Q: What does r2SCAN+rVV10 give for FNbO2 (space group #9)?
A: The electron DOS mass is 1.66 m_e, the DOS effective mass m_d* for holes is 8.29 m_e, the minimum energy separation to the next conduction band for states near the CBM is 0.16 eV, the electron effective mass in the lightest direction is 0.45 m_e, the m*_e along the heaviest axis is 15.9 m_e and the energy separation between the CBM and the opposite-spin conduction band edge is 0.00 eV.